Calculated properties

When Ca2In2O5 [No. 46] is calculated with DFT (r2SCAN) (remark: without LO-TO splitting), the highest zone-center phonon frequency is 680 cm-1.

When orpiment (As2S3) [P21/c] is calculated with r²SCAN+rVV10 (remark: without LO-TO splitting), the highest zone-center phonon frequency is 399 cm-1.

We ran r²SCAN+U on K2MnNb6Cl18 [No. 148] (remark: without LO-TO splitting) and found that its highest zone-center phonon frequency is 369 cm-1.

When Rb4ThO4 [No. 12] is calculated with DFT (r2SCAN) (remark: without LO-TO splitting), the highest zone-center phonon frequency is 498 cm-1.

We ran DFT (r2SCAN) on Mg2B24C [No. 118] (remark: without LO-TO splitting) and found that its highest zone-center phonon frequency is 1121 cm-1.

We ran DFT (r2SCAN) on Ba2TmNbO6 [Fm-3m] (remark: has imaginary modes; without LO-TO splitting) and found that its highest zone-center phonon frequency is 811 cm-1.

When Ba7Br2Cl12 [No. 174] is calculated with r²SCAN+rVV10 (remark: without LO-TO splitting), the highest zone-center phonon frequency is 218 cm-1.

When Nd2SnS5 [No. 55] is calculated with DFT (r2SCAN) (remark: without LO-TO splitting), the highest zone-center phonon frequency is 337 cm-1.